crystal & space group & case & method & result \\
\hline
monoclinic TiMo$_2$NiSi$_4$ & Pm & -3% uniaxial strain along [100], other dimensions held & r2SCAN+rVV10 & D(E) averaged from about 0.2 eV below to about 0.2 eV above E$_F$ 0.442 states/eV per atom \\
rhombohedral Ta$_3$MoO$_6$ & R3 & - & PBE & D(E) averaged from about 0.2 eV below to about 0.2 eV above E$_F$ 0.537 states/eV per atom \\
Li2AgIn & F-43m & - & PBE & D(E) averaged from about 0.2 eV below to about 0.2 eV above E$_F$ 0.327 states/eV per atom; average band velocity magnitude at E$_F$ 10.23 10⁵ m/s; direction-averaged Drude plasma frequency 7.274 eV; orientationally averaged ρλ figure of merit 9.892 10⁻¹⁶ Ω m² \\
hexagonal Fe$_6$GaBi & P$\bar{6}$m2 & spins ferromagnetic & r2SCAN & enthalpy of formation 0.17 eV/atom \\